Calculated properties

the ligand dissociation step Ru[C(CH2)3](CO)(ad) → Ru(CO)(ad) + C(CH2)3(ad) at the (10-11) face of Ru (tmm: trimethylenemethane) was studied in r2SCAN+rVV10//rev-vdW-DF2 (remark: the same calculation in rev-vdW-DF2 missed its lab check; no saddle was found on the path), where its energy barrier of the proposed pathway from the adsorbed reactant equals 0.69 eV.
Within rev-vdW-DF2, the reaction NO* → N* + O* on Si-terminated ZrSi2(021) (axes c < a < b) (remark: this method missed its lab check; the surface itself rearranges; no saddle was found on the path) is found to have an energy barrier of the proposed pathway from the adsorbed reactant of 0.18 eV.
removal of the CH3C(O)CC(CH3)O ligand from adsorbed Ir(CH3C(O)CC(CH3)O) on Ir(211) to form Ir* + CH3C(O)CC(CH3)O* was studied in r2SCAN+rVV10//rev-vdW-DF2 (remark: the same calculation in rev-vdW-DF2 missed its lab check; no saddle, and the path may rise further), where its energy barrier of the proposed pathway from the adsorbed reactant equals 0.63 eV.
Within optB88-vdW//rev-vdW-DF2, AlHBr_ad → AlBr_ad + H_ad on Al-terminated γ-TiAl (110) (remark: the same calculation in rev-vdW-DF2 missed its lab check; no saddle was found on the path) is found to have an energy barrier of the proposed pathway from the adsorbed reactant of 0.10 eV.
Within optB88-vdW//rev-vdW-DF2, TaNBr3* dissociation to TaNBr2* + Br* over ε-TaN(10-11) with N termination (remark: the same calculation in rev-vdW-DF2 missed its lab check; no saddle was found on the path) is found to have an energy barrier of the proposed pathway from the adsorbed reactant of 0.00 eV.
the dissociation of adsorbed CHOH into adsorbed COH and H on Rh(211) was studied in r2SCAN+rVV10//rev-vdW-DF2 (remark: the same calculation in rev-vdW-DF2 missed its lab check; no saddle, as the path falls straight to the products; the slab's lower magnetic state isn't used), where its energy barrier of the proposed pathway from the adsorbed reactant equals 0.38 eV.
bond scission in adsorbed SiH2I yielding SiH2* + I* on the Si/Ti-terminated (131) plane of the C54 polymorph of TiSi2 (Miller indices for a < b < c) was studied in optB88-vdW//rev-vdW-DF2 (remark: the same calculation in rev-vdW-DF2 missed its lab check; no saddle was found on the path), where its energy barrier of the proposed pathway from the adsorbed reactant equals 0.00 eV.
Within r2SCAN+rVV10//rev-vdW-DF2, the reaction BI2* → BI* + I* on Cu(111) (remark: the same calculation in rev-vdW-DF2 missed its lab check; no saddle, as the path falls straight to the products) is found to have an energy barrier of the proposed pathway from the adsorbed reactant of 0.03 eV.
Within rev-vdW-DF2, the elementary step Ir(CH2CHCH2)2* → Ir(CH2CHCH2)* + CH2CHCH2* on IrAl(110) with mixed Al/Ir termination (remark: this method missed its lab check; a bond is so stretched that an adsorbate may be little more than its pieces; no saddle, and the path may rise further) is found to have an energy barrier of the proposed pathway from the adsorbed reactant of 0.40 eV.
Within rev-vdW-DF2, the reaction Al(EtCp)(CH3)2* → Al(CH3)2* + (EtCp)* on Al/Ni-terminated NiAl(110) (remark: this method missed its lab check; no saddle was found on the path) is found to have an energy barrier of the proposed pathway from the adsorbed reactant of 0.00 eV and an energy of the highest point on the proposed path relative to the gas-phase reactant of -1.24 eV.
the decomposition step of surface-bound cyclic C(CH2CH3)(SiH3)CHCHCHCH to cyclic C(CH2CH3)(SiH2)CHCHCHCH plus adsorbed H on Ni/Si-terminated NiSi(111) was studied in optB88-vdW//rev-vdW-DF2 (remark: the same calculation in rev-vdW-DF2 missed its lab check; no saddle, as the path falls straight to the products), where its energy barrier of the proposed pathway from the adsorbed reactant equals 0.29 eV and its energy of the highest point on the proposed path relative to the gas-phase reactant equals -1.42 eV.
Within RPBE//rev-vdW-DF2, the reaction SiOH* → OH* + Si* on Ru/Si-terminated CsCl-type RuSi(110) (remark: no saddle was found on the path) is found to have an energy barrier of the proposed pathway from the adsorbed reactant of 1.48 eV.
SiI2CH2CHCH2(ads) → SiICH2CHCH2(ads) + I(ads) on Si-terminated RhSi(011) (MnP type, axes b < a < c) was studied in RPBE//rev-vdW-DF2 (remark: no saddle, as the path falls straight to the products), where its energy barrier of the proposed pathway from the adsorbed reactant equals 0.27 eV.
Within optB88-vdW//rev-vdW-DF2, CH3CH(CH2)CH3 group transfer from adsorbed Al(CH3CH(CH2)CH3)(CH3) to the Al-terminated Al3Ti(110) surface leaving adsorbed Al(CH3) (remark: the same calculation in rev-vdW-DF2 missed its lab check; no saddle, as the path falls straight to the products) is found to have an energy barrier of the proposed pathway from the adsorbed reactant of 0.04 eV.
Within rev-vdW-DF2, the reaction Mo((CH3)3CN)(N(CH3)2)* → Mo(N(CH3)2)* + (CH3)3CN* on Si-terminated Mo5Si3(110) (remark: this method missed its lab check; a ligand is bound by another atom than usual; no saddle was found on the path) is found to have an energy barrier of the proposed pathway from the adsorbed reactant of 0.42 eV.
the surface reaction chain-C6(ads) → CCCCC(ads) + C(ads) on the Si-terminated (111) surface of NiSi2 (chain-C6: a chain of bare carbon atoms) was studied in RPBE//rev-vdW-DF2 (remark: the surface itself rearranges; no saddle, and the path may rise further), where its energy barrier of the proposed pathway from the adsorbed reactant equals 1.60 eV.